{"formula": "(112̄0)-oriented MgZnO₂ surface", "sg": "No. 156", "xc": "r²SCAN+rVV10", "ionization energy [eV]": 5.84}
{"formula": "(102)-oriented Ba₅Sb₂O₂ surface", "sg": "No. 123", "xc": "r2SCAN", "ionization energy [eV]": 1.90}